Calculated properties

r2SCAN predicts that BaPdGe3 in I4mm, No. 107 has a resistivity–mean free path product along the worst axis of 22.3 ×10⁻¹⁶ Ω m².
r2SCAN+rVV10 predicts that Ti3TeS5 in P3m1, No. 156 (remark: metallic, and in good metals electrons carry most of the heat) has a Pugh ratio (K/G) of 1.49, a longitudinal sound velocity of 4.39 km/s, a transverse elastic wave velocity vt of 2.61 km/s, a mean acoustic wave velocity of 2.89 km/s, a Debye temperature of 314 K and a theoretical minimum κL of 0.71 W/(m K).
r2SCAN+rVV10 predicts that Y5GaTe4 in I4/m has a nearest-neighbour Y–Ga distance of 2.84 Å and a nearest-neighbour Y–Te distance of 3.06 Å.
r2SCAN predicts that PuTcB4 in Pbam, No. 55 has a Pu 6d orbital occupancy per atom of 2.4, an EF-referenced center of mass of the occupied Pu 6d partial DOS of -4.38 eV, a Pu 5f orbital occupancy per atom of 5.1, an EF-referenced center of mass of the occupied Pu 5f partial DOS of -1.27 eV, a Tc 4d orbital occupancy per atom of 5.8 and an EF-referenced center of mass of the occupied Tc 4d partial DOS of -2.87 eV.